Within MACE-MPA-0 (machine-learned potential), Cu2InScO4 (P2/m) is found to have a shear modulus (Hill average) of 34.83 GPa, a Young's modulus (Hill average) of 95.24 GPa, a Poisson's ratio (Hill average) of 0.367, a longitudinal speed of sound in a polycrystal of 5.604 km/s, a transverse speed of sound in a polycrystal of 2.567 km/s and an elastic Debye temperature of 359.2 K.

Within rigid-ion Morse (force field), BaSrTi2O6 (Cm) (remark: doubtful) is found to have a volume of 12.4 Å³/atom.

Pt2AgCu3 (Pm) was studied in MACE-MPA-0 (machine-learned potential), where its shear modulus (Hill average) equals 54.94 GPa, its Young's modulus (Hill average) equals 148.4 GPa, its Poisson's ratio (Hill average) equals 0.350, its longitudinal speed of sound in a polycrystal equals 4.232 km/s, its transverse speed of sound in a polycrystal equals 2.031 km/s and its elastic Debye temperature equals 280.1 K.

HfNbGe2Si2 (C2) was studied in rSCAN, where its density of states within about 0.2 eV of the Fermi level equals 0.270 states/eV per atom.

Zr5Sn3 (P63/mcm) was studied in LDA (VWN), where its density of states within about 0.4 eV of the Fermi level equals 0.639 states/eV per atom.

4H-carborundum (-0.75% isotropic strain within the (0001) plane) was studied in PBE, where its energy relative to the unstrained cell equals 2.194 meV/atom and its mean in-plane stress, positive in tension equals -4.476 GPa.

MgNi2O3 (P-3m1) (-3% isotropic strain within the (0001) plane) was studied in WC, where its theoretical band gap equals 0.30 eV.

YAl3InN5 (Imm2) (cell parameters taken from YSc3InN5) was studied in PBE, where its electron effective mass equals 0.09 m_e.

cubic perovskite barium zirconium oxide was studied in PBE, where its lowest optical phonon at the zone centre (negative if imaginary) equals 93.83 cm⁻¹.

PbSiCO (P3m1) was studied in rev-vdW-DF2, where its volume equals 14.6 Å³/atom.

Within PBE+D3(BJ), 1T-HfS2 (P-3m1) is found to have a volume of 21.5 Å³/atom.

ordered Ba2Sb0.5As0.25P0.25 (Amm2) was studied in AM05, where its density of states within about 0.4 eV of the Fermi level equals 0.548 states/eV per atom.

ordered Sn0.125Si0.875 (P3m1) (-1% isotropic strain within the (0001) plane) was studied in PBEsol, where its lattice constant a equals 3.876 Å, its lattice constant c equals 13.05 Å, its density equals 3.082 g/cm³, its mean distance to the nearest neighbour equals 2.375 Å, its shortest distance from Sn to its first shell of neighbours equals 2.495 Å and its longest distance from Sn to its first shell of neighbours equals 2.582 Å.

YSc2In2N5 (R-3m) (+2% uniaxial strain along [1-100]) was studied in MACE-MPA-0+D3(BJ) (machine-learned potential), where its energy relative to the unstrained cell equals 4.379 meV/atom and its uniaxial stress, positive in tension equals 5.573 GPa.

NiPd (R-3m) was studied in MACE-MPA-0 (machine-learned potential), where its volume equals 13.3 Å³/atom.

AgInSn2 (P-3m1) was studied in WC, where its volume equals 25.8 Å³/atom.

NbWS3Te (P3m1) (+1.5% isotropic strain within the (0001) plane) was studied in PBE+D3(BJ), where its lattice constant a equals 3.276 Å, its lattice constant c equals 12.60 Å, its density equals 7.096 g/cm³, its mean distance to the nearest neighbour equals 2.494 Å, its shortest distance from Te to its first shell of neighbours equals 2.813 Å and its longest distance from Te to its first shell of neighbours equals 2.813 Å.

Within PBE+D3(BJ), CuSnO2 (P4mm) (cell parameters taken from CdSnO2) is found to have a density of states within about 0.2 eV of the Fermi level of 0.557 states/eV per atom and a mean Fermi velocity of 2.596 10⁵ m/s.

Within PBE, YTiO3 (Pm-3m) is found to have a bulk modulus of 189 GPa. In the lab, YTiO3 (GdFeO3-type perovskite, Pnma) shows a bulk modulus of 163 GPa (isothermal, from high-pressure compression).

Within PET-OMAD-S (machine-learned potential), Ti5CN4 (R-3m) (-2% isotropic strain within the (0001) plane) is found to have a volume of 9.2 Å³/atom.

Within GFN1-xTB (tight binding), Ag4FCl3 (P4/mmm) (-0.5% isotropic strain within the (110) plane) is found to have a volume of 20.1 Å³/atom.

Hf2N2O (Imm2) was studied in PBE, where its electron effective mass equals 0.73 m_e.

Within PBEsol, a sheet of InGaSe2 (remark: doubtful) is found to have an ionization potential of 5.88 eV.

Within mBJ, Sc2InAlN4 (P2/m) (+2.25% uniaxial strain along [001]) is found to have a theoretical band gap of 2.27 eV.

Within PW91, Cs5RbBr6 (P2/m) ([100] axis strained uniaxially by -1.6%) is found to have an electron effective mass of 0.33 m_e.

CoRuNi2Si4 (Pm) was studied in TPSS, where its theoretical band gap equals 0.00 eV.

SnSi2 (I-4m2) was studied in GFN1-xTB (tight binding), where its elastic constant C44 equals 34.63 GPa, its Poisson's ratio (Hill average) equals 0.325, its Vickers hardness (empirical estimate) equals 4.451 GPa, its longitudinal speed of sound in a polycrystal equals 5.435 km/s, its transverse speed of sound in a polycrystal equals 2.767 km/s and its elastic Debye temperature equals 315.1 K.

Within EAM (force field), Ta3WMo3 (R3m) is found to have a bulk modulus of 233 GPa.

Within PBE, high-temperature lanthanum orthoborate ([001] axis strained uniaxially by -2%) is found to have a static dielectric constant of 16.7. Experimentally, unstrained LaBO3 (Pnma) has a static permittivity of 11.8 (ceramic, at about 15 GHz, sintered at 1300 C).

Within PET-MAD-S 1.6 (machine-learned potential), Sr2TlAsI2 (P-6m2) (+0.75% isotropic strain within the (0001) plane) is found to have a volume of 38.3 Å³/atom.

ordered HfSi0.75Ge0.25 (P2/m) (cell parameters taken from Ti4Si3Ge) was studied in PBEsol, where its mean distance to the nearest neighbour equals 2.602 Å and its mean distance from the Hf site to its 12 nearest neighbours equals 2.754 Å.

MnCoNi2 (Pmmm) (-1.6% isotropic strain within the (001) plane) was studied in LDA (remark: not the ground state; doubtful), where its volume equals 9.8 Å³/atom.